DFT results

compound, symmetry, case, method, remark, result
GaSb (F-43m) with Si on 6.25% of the Ga sites (1.1×10²¹ cm⁻³), -, "periodic array of neutral dopants, at the undoped r2SCAN+rVV10 lattice, no spin-orbit coupling", TASK on r²SCAN geometries, not checked against measurements, "ratio of doped to pristine band group velocity at the Fermi level, with supercell folding corrected for 0.99; spectral weight of the unfolded band at the Fermi surface 88 %; Si contribution to the band at the Fermi level 6.2 %; projection of the pristine host band onto the atom the dopant replaces, at the Fermi surface 2.9 %"
single O atom adsorbed on Rh(100), -, -, transition-state theory on PBEsol with r²SCAN+rVV10's prefactor, the same calculation in r2SCAN+rVV10 missed its lab check on barriers, site-to-site jump frequency per path along the easiest direction at 25 °C 2.3e+08 s⁻¹; site-to-site jump frequency per path along the easiest direction at 100 °C 1.5e+09 s⁻¹; site-to-site jump frequency per path along the easiest direction at 250 °C 1.2e+10 s⁻¹; site-to-site jump frequency per path along the easiest direction at 400 °C 3.9e+10 s⁻¹
Ge–S oxidation by H2O2(aq) in GeS2 modeled as the GeH2(OH)-SGeH3 cluster, -, "3 further explicit waters, etchant at 1 mol/L, a second alternative to the lowest path found, multistep oxidation", PBE0-D3(BJ)/SMD//B3LYP-D4, "this method missed its lab check; rough, as a constrained structure stands in for a saddle", largest free energy barrier at 25 °C measured from the reactants or any preceding minimum 133.0 kJ mol⁻¹
"uncovered, distorted (100) face of TaN in its cubic phase", -, "C atom (bonded to 3 H and N; one of 4 alike) of intact adsorbed W(NtBu)2(NMe2)2, surface coverage 0.65 nm⁻²", r²SCAN on r²SCAN+rVV10 geometries, "the thin slab distorts; the surface is metastable, as it has a lower form; at best metastable, as a reacted form is lower; a bond of the surface opens", "atoms-in-molecules (AIM) charge on C in the ground state 0.38 e; QTAIM charge of C in the presence of the core hole, including the hole's charge -0.80 e; number of electrons gained by the adsorbate on core-hole formation from Bader analysis, which overestimates the charge transfer 0.53; peak-to-peak variation of the initial-state carbon 1s shift among like atoms 0.13 eV"
(101) surface of α-cristobalite SiO2 with 4.9 Q³ silanols/nm², -, "band of the Si-O stretch of O bonded to Mo and Si (mixed with the Mo-O stretch of O bonded to Mo and Si; one mode per cell) at the reacting site after the step O-Mo(NMe2)3* → O-MoH(NMe2)2* + MeN=CH2 (earlier: Mo(NMe2)4 binds at O-H and loses NMe2 as HNMe2), cell covering 1.6 square nanometres", DFT (PBEsol), "not checked against measurements; the product may have lower forms; rough, from few k-points", in-plane infrared intensity Ix + Iy per cell 220 km/mol
MoF6 adsorbed on Si-terminated Mo3Si(110) precovered with 7.4 Cl per nm², -, 1.35 nm² cell, RPBE//rev-vdW-DF2, "the same calculation in rev-vdW-DF2 missed its lab check on clean surfaces; the layer rearranges into a higher form than its reference, and a lower one may exist", Ead (negative = bound) 0.45 eV; change in E_ads with respect to the pristine surface (positive = less strongly bound) 1.71 eV
amorphous SiOCN with 11% H and one added Mg atom, -, "charge 0 e, most stable site in each amorphous cell, cell-averaged", r²SCAN+rVV10 on r²SCAN geometries, not checked against measurements; the glass is a bond-switching model; the glass settled further in some cells, solution energy relative to bulk Mg -0.38 eV; solution energy referenced to the isolated Mg atom -2.19 eV
"indium gallium oxide (amorphous, 1 In per 5 Ga)", -, "O atom (bonded to 3 Ga; 2.23 Å from the defect) at an O vacancy holding one H (charge -1; as H on metal; the missing O was bonded to 1 In and 2 Ga; nearest metals Ga at 1.6 Å, In at 1.7 Å, Ga at 2.2 Å, Ga at 3.3 Å and In at 3.4 Å)", DFT (r2SCAN), "not checked against measurements; a learned potential made the glass; metals trap two of the electrons, and in HSE06 such forms are almost never as stable as charge +1; includes a lasting rearrangement of the glass; without the cell's charged background, about 0.2 eV higher per unit of positive charge; with the core hole its sign may differ", "O 1s binding energy shift in the initial-state approximation, relative to the O mean in the pristine film 0.79 eV; initial-state contribution to the O 1s binding energy shift, referenced to the same atom with no defect present 0.35 eV"
Ni3Si, Pm-3m, Be_Si, PBEsol on r²SCAN geometries, not checked against measurements, dissolution energy of Be with elemental bulk Be and Si as reference states 1.41 eV
amorphous In-Ga-Zn-O (In:Ga:Zn = 3:2:1), -, "O atom (bonded to 2 In, 1 Ga and 1 Zn; to 3 In and 1 Ga without the defect; 2.39 Å from the defect) at interstitial H (charge -1; as H on metal; nearest metals In at 1.9 Å, In at 2.2 Å, In at 2.7 Å, In at 2.8 Å and Ga at 2.9 Å)", LAK on r²SCAN geometries, such values missed their lab check; a learned potential made the glass; usually not the lowest form at this charge, NQCC C_Q for ¹⁷O 3.23 MHz
"gallium zinc oxide (amorphous, 1 Ga per 2 Zn)", -, "O atom (bonded to 1 Ga and 2 Zn at 1.87 to 2.03 Å), sample 4, generated by quenching, no defect introduced", HSE06 on r²SCAN geometries, such values missed their lab check; a learned potential made the glass, NQCC C_Q for ¹⁷O 4.94 MHz
gas-phase dissociative electron attachment e⁻ + NbCl4(OtBu) → NbCl3(OtBu)⁻ + Cl, -, -, PBE0-D3(BJ)//ωB97X-D3(BJ), not checked against measurements, thermochemical threshold at 0 K 1.43 eV
wurtzite GaN with Gd on 33.3% of the cation sites, -, "(0001) film at +3% biaxial strain, one quasi-random Ga32Gd16N48 cell, lowest unconstrained path found for polarization reversal in 48 formula units", HSE06 on r²SCAN+rVV10 geometries, not checked against measurements, ΔEsw (switching barrier) 41.8 meV per formula unit
wurtzite-structure AlN containing 16.7 at.% magnesium and 16.7 at.% silicon relative to total cations, -, "(0001) film, +3% biaxial strain, one Al32Mg8Si8N48 SQS, lowest-barrier unconstrained switching path found, 48 f.u.", DFT (PBEsol), not checked against measurements, ΔEsw (switching barrier) 70.6 meV per formula unit
diamond-cubic Ge, Fd-3m, "S on Ge's site next to Sn on Ge's site, net spin 0 μB at charge +2 and 1 μB at charge +1", DFT (r2SCAN), depends on the cell's size; such values missed their lab check, "PL FWHM (0 K, electron capture, initial charge +2) 0.04 eV"
reaction [Ga(C5H7O2)(H2O)4]²⁺ + C5H7O2⁻ ⇌ [Ga(C5H7O2)2(H2O)2]⁺ + 2 H2O in aqueous solution, -, "ligand, in any protonation state: acetylacetonate", r²SCAN-D4/SMD//B3LYP-D4 with 12 explicit outer waters, the same calculation in ωB97M-V/SMD missed its lab check; the method's mean absolute error on like measurements is 2.9 log units, log10 of the association constant at 25 °C 10.4
[Co(C2H3O2)2(H2O)4]⁺ in aqueous solution, -, "octahedral, singlet, ligand bound by 2 carboxyl O; ligand, in any protonation state: acetate", B3LYP-D4/C-PCM with no outer waters, -, d(O–H) of the most positively charged hydrogen 0.974 Å; ZPE 541.2 kJ mol⁻¹; ligancy of Co 6
alpha-Al2O3, -, "Ga_Al-Ga_Al complex, charge +1, spin 1/2, about C1 symmetry, nucleus: Al with 6 O at 1.84 to 1.96 Å, 1.91 Å from the atom with the most spin", r²SCAN on HSE06 geometries, -, ²⁷Al quadrupolar coupling constant -2.28 MHz; local spin population from Voronoi analysis -0.005 electrons
wurtzite BeO, P6_3mc, Se_O, hybrid DFT (HSE06), -, "PL FWHM (300 K, electron capture, initial charge +1) 0.89 eV"
4H-SiC, -, "P_Si-Cl_C complex, 4H polytype, charge -1, spin 1/2, on the hexagonal site of C and the quasi-cubic site of Si, about C1 symmetry, nucleus: Si with 4 C at 1.88 to 1.89 Å, 2.68 Å from the atom with the most spin", r²SCAN on HSE06 geometries, -, local spin population from Voronoi analysis 0.057 electrons
2H-WS2 (P63/mmc) with Se on 2.08% of the S sites (7.7×10²⁰ cm⁻³), -, "bulk layered crystal, periodic array of neutral dopants, at the undoped r2SCAN+rVV10 lattice, no spin-orbit coupling", TASK on r²SCAN+rVV10 geometries, not checked against measurements, height of the conduction valley at 0.25 of the K-to-H distance above the conduction band minimum in the pristine host 0.022 eV; Δ(E_valley − E_CBM) on doping for the conduction valley at fraction 0.25 from K toward H 0.025 eV
clean (10-10) surface of wurtzite ZnO, -, "I atom (in H2ISi; bonded to Si, and to Zn of the surface) of reacted SiH2I2 (split into H2ISi (on O and Zn) and I (on Zn)), surface coverage 0.75 nm⁻²", HSE06 ΔSCF on r²SCAN+rVV10 geometries, not checked against measurements; other products may be lower, chemical shift ΔEb of the iodine 3d5/2 binding energy relative to iodine bonded to silicon in SiH2I2 vapour -0.78 eV
fluorinated (-111)-oriented slab of monoclinic HfO2 with 18.3 × 10¹⁴ fluorine atoms per cm², -, "ligand transfer F* + Al(CH3)3 → CH3* + AlF(CH3)2, which hands CH3 to a top Hf atom (originally bonded to 5 F and 3 O), simulation cell with a 1.31 nm² cross-section parallel to the surface", ωB97M-V//r²SCAN+rVV10, "not checked against measurements; the starting site has a lower form; the surface is metastable, as it has a lower form", "energy of the most stable bound state found, relative to the separated reactants -1.74 eV; ΔE (most strongly bound state found → separated products) 1.92 eV"
clean InN(0001)-2×2 with In adatoms, -, "neutral As atom on N's site, 1.30 nm² cell", RPBE//r²SCAN+rVV10, r2SCAN+rVV10 missed its lab check; includes a rearrangement of the surface; its electronic state is in doubt, E(layer 4) − E(layer 6) -0.31 eV